Crystal & Case & Method & Remark & Result \\
\hline
aqueous cleavage of the Si-O bond of Si(OH)3-OAl(OH)3⁻ (a cluster model of a silicate of Al) by water (helped by H3PO4) & plus 3 explicit H2O, etchant conc. 1 M, proceeding associatively & PBE0-D3(BJ)/SMD//B3LYP-D4 & this method missed its lab check; the metal has fewer neighbors than in many solids, so may react far more easily than its film; the metal may hold too few waters; forms with a further bridge, which can be much lower, were left out & effective activation Gibbs energy at 25 °C (maximum rise above the lowest preceding minimum, reactants included) 82.2 kJ/mol; per-bond log10 TST rate (rate in s⁻¹) for 1 M etchant at T = 25 °C -1.6 \\
aqueous cleavage of the Si-O bond of Si(OH)F2-OSiH3 (a cluster model of SiO2) by water (helped by acetic acid) & plus 3 explicit H2O, etchant conc. 1 M, proceeding associatively & ωB97M-V/C-PCM//B3LYP-D4 & this method missed its lab check & effective activation Gibbs energy at 25 °C (maximum rise above the lowest preceding minimum, reactants included) 47.5 kJ/mol; per-bond log10 TST rate (rate in s⁻¹) for 1 M etchant at T = 25 °C 4.5 \\
splitting of SiF$_{3}$-OSi(OH)$_{3}$ (model cluster for SiO$_{2}$) at its Si–O bond by aqueous HF with two etchant molecules taking part & 3 extra explicit H2O, [preassociated etchant] = 1 M, associative alternative to the lowest-energy path found & PBE0-D3(BJ)/SMD//B3LYP-D4 & this method missed its lab check & effective activation Gibbs energy at 25 °C (maximum rise above the lowest preceding minimum, reactants included) 36.4 kJ/mol \\
the aqueous cleavage of the Si-O bond of Si(OSiH3)F2-OSiH3 (a cluster model of SiO2) by HF & 2 further explicit waters, etchant at 1 mol/L, associative path & ωB97M-V/SMD//B3LYP-D4 & this method missed its lab check; rough, as its top isn't a saddle & effective activation Gibbs energy at 25 °C (maximum rise above the lowest preceding minimum, reactants included) 42.7 kJ/mol; per-bond log10 TST rate (rate in s⁻¹) for 1 M etchant at T = 25 °C 5.3; log10 of the dilute-limit bimolecular TST rate constant per bond in M⁻¹ s⁻¹ at 25 °C 5.3 \\
aqueous cleavage of the Si-O bond of Si(CH2SiH3)(OH)2-OSiH3 (a cluster model of a low-k film or a silane's monolayer) by HF with H3O⁺ & microsolvated by 3 additional H2O, c(preassociated etchant) = 1 mol/L, associative path & ωB97M-V/C-PCM//B3LYP-D4 & this method missed its lab check & effective activation Gibbs energy at 25 °C (maximum rise above the lowest preceding minimum, reactants included) 66.5 kJ/mol; log10 of the pseudo-first-order Eyring rate constant per bond in s⁻¹ at 25 °C and 1 mol/L preassociated etchant 1.1 \\
cleavage of the Si–N bond by H$_{3}$PO$_{4}$ in water for the Si(CH$_{2}$SiH$_{3}$)(OH)$_{2}$-NHSiH$_{3}$ cluster model of SiCN & plus 3 explicit H2O, etchant conc. 1 M, proceeding associatively & ωB97M-V/C-PCM//B3LYP-D4 & this method missed its lab check; ωB97M-V's Si-N barriers are far below those from measured etch rates & effective activation Gibbs energy at 25 °C (maximum rise above the lowest preceding minimum, reactants included) 42.9 kJ/mol; per-bond log10 TST rate (rate in s⁻¹) for 1 M etchant at T = 25 °C 5.3 \\
the aqueous cleavage of the Ge-H bond of GeH2(GeH3)-H (a cluster model of germanium) by water & 3 further explicit waters, in pure water, direct path with no adduct & LC-ωPBE-D3(BJ)/SMD//B3LYP-D4 & this method missed its lab check; ωB97M-V's barriers for Ge and SiGe are far above those from measured etch rates & effective activation Gibbs energy at 25 °C (maximum rise above the lowest preceding minimum, reactants included) 189.8 kJ/mol; log10 of the Eyring rate constant per bond (s⁻¹) in pure water at 25 °C -20.5 \\
the aqueous cleavage of the Si-O bond of Si(OSiH3)(OH)2-OSiH3 (a cluster model of SiO2) by HO2⁻ (keeping its O-O bond) & 3 further explicit waters, etchant at 1 mol/L, associative path & ωB97M-V/SMD//B3LYP-D4 & this method missed its lab check & effective activation Gibbs energy at 25 °C (maximum rise above the lowest preceding minimum, reactants included) 66.0 kJ/mol; per-bond log10 TST rate (rate in s⁻¹) for 1 M etchant at T = 25 °C 1.2; log10 of the dilute-limit bimolecular TST rate constant per bond in M⁻¹ s⁻¹ at 25 °C 4.2 \\
aqueous cleavage of the Al-O bond of Al(OH)2(H2O)-OSi(OH)3 (a cluster model of a silicate of Al) by water (helped by NH3) & 1 M etchant, +3 explicit H2O, hydrolytic cleavage & LC-ωPBE-D3(BJ)/SMD//B3LYP-D4 & this method missed its lab check; the metal has fewer neighbors than in many solids, so may react far more easily than its film; the metal may hold too few waters; ωB97M-V's barriers on metals are below measured ones; forms with a further bridge, which can be much lower, were left out & effective activation Gibbs energy at 25 °C (maximum rise above the lowest preceding minimum, reactants included) 81.4 kJ/mol; per-bond log10 TST rate (rate in s⁻¹) for 1 M etchant at T = 25 °C -1.5 \\
wet-etch step in which aqueous OH⁻ cleaves the Ge-H bond of the Ge cluster model Ge(GeH$_{3}$)$_{2}$F-H & extra explicit waters: 3, etchant: 1 M, mechanism: associative, path: alternative to the lowest found & r2SCAN-D4/SMD//B3LYP-D4 & this method missed its lab check; ωB97M-V's barriers for Ge and SiGe are far above those from measured etch rates & effective activation Gibbs energy at 25 °C (maximum rise above the lowest preceding minimum, reactants included) 79.4 kJ/mol \\
OH⁻-induced Si–H bond rupture in SiH(SiH$_{3}$)$_{2}$-H (a molecular model of silicon) in aqueous media & 1 further explicit water, etchant at 1 mol/L, associative path & LC-ωPBE-D3(BJ)/SMD//B3LYP-D4 & this method missed its lab check; with so few waters the separated reactants lie too high, so the etchant seems too reactive & effective activation Gibbs energy at 25 °C (maximum rise above the lowest preceding minimum, reactants included) 48.4 kJ/mol; per-bond log10 TST rate (rate in s⁻¹) for 1 M etchant at T = 25 °C 4.3 \\
bond-breaking attack by aqueous H$_{2}$O$_{2}$, whose O–O bond stays intact, on the Sn–O bond of the Sn-silicate model cluster Sn(OH)$_{3}$–OSi(OH)$_{3}$ & pathway with the entering group first bound to the metal, at 1 M etchant with 3 more explicit waters & ωB97M-V/C-PCM//B3LYP-D4 & this method missed its lab check; the metal has fewer neighbors than in many solids, so may react far more easily than its film; the metal may hold too few waters; ωB97M-V's barriers on metals are below measured ones; forms with a further bridge, which can be much lower, were left out & effective activation Gibbs energy at 25 °C (maximum rise above the lowest preceding minimum, reactants included) 50.9 kJ/mol; per-bond log10 TST rate (rate in s⁻¹) for 1 M etchant at T = 25 °C 3.9 \\